Simulation summary

hydroxylated (-111) face of monoclinic-phase ZrO2 bearing 4.5 bridging OH groups per square nanometer, Br atom (bonded to H, and to Zr of the surface) of intact adsorbed HBr, surface coverage 0.75 nm⁻²
functional: r²SCAN on r²SCAN+rVV10 geometries
remark: at best metastable, as a reacted form is lower
initial-state Bader charge of Br (no core hole): -0.13 e
Bader charge of Br with the core hole (hole charge included): 0.41 e
increase in the adsorbate's Bader electron population with the core hole (an overestimate of the charge transfer): 0.14

elementary step C2H2* → 2 CH* on a CoAl(110) slab exposing both Al and Co and precovered with 4.4 AlCl/nm², 0.91 nm² of surface per periodic cell
functional: harmonic transition-state theory on optB88-vdW//rev-vdW-DF2
remark: the same calculation in rev-vdW-DF2 missed its lab check on clean surfaces' barriers; the barrier may be too high, as the path starts above the reactants' lowest state; any barrier to entering the layer is left out
base-10 logarithm of the reaction probability per incident gas molecule at 300 °C, if not blocked by the layer: 0.0